DFT results

| compound | space group | case | method | result |
|---|---|---|---|---|
| In₂AlNP₂ | P3m1 | - | PBEsol | volume per atom 20.3 Å³ per atom |
| La3ScIn2 | P-3m1 | (10-10) surface, 9.6 Å film | PBE | average nearest-neighbor distance 3.240 Å; film thickness measured between the outermost atomic centers 7.859 Å; shortest interatomic distance d_min 3.145 Å |